Computed values

Q: What does r²SCAN give for Rb2SrBeH6 (space group Pmc21)?
A: The E_f is -0.4 eV atom⁻¹.